DFT results

When corundum-type In2O3 (R-3c) is calculated with DFT-PBEsol (remark: doubtful: it includes the strain energy of another functional's geometry), the relative total energy (Ia-3 phase taken as zero) is 24.69 meV atom⁻¹.